With r2SCAN, we obtain for Se in place of Si at the interface of NiSi2(001) on Si(001) (1.69×10¹⁴ per cm²) (remark: a lone dopant may differ; an idealized interface; this method failed its lab check) an energy relative to the main interface site (in place of Si, in the interior of Si) of 0.40 eV, an energy relative to the main interface site (in place of Si, in the seventh atomic layer of Si) of 0.39 eV, an energy relative to the main interface site (in place of Si, in the third atomic layer of Si) of 0.11 eV, an energy relative to the main interface site (in place of Si, in the first atomic layer of Si) of 0.24 eV, an energy relative to the main interface site (in place of Si, in the interface) of 0.11 eV and an energy relative to the main interface site (in place of Si, in the second atomic layer of NiSi2) of 0.00 eV.
With r²SCAN+rVV10, we obtain for YSi(001) on BeO(10-10) a shortest distance across of 2.43 Å and an interface dipole of 0.40 eV.
With r²SCAN+rVV10 with HSE06 band edges, we obtain for Pnma Ca2SiO4(010) on R-3 MgPdF6(01-12) a valence offset (film less substrate) of 2.17 eV and a conduction offset (film less substrate) of 3.87 eV.
Calculations on SnO(001) on ZnGeP2(100) with r²SCAN+rVV10 yield a work of separation of 0.52 J/m², a shortest distance across of 2.66 Å and an interface dipole of -0.46 eV.